DFT results

Compound & Symmetry & Method & Cell volume per atom [A^3/atom] \\
\hline
KSr2Cr2F11 & I4/mmm & r²SCAN+U & 15.1 \\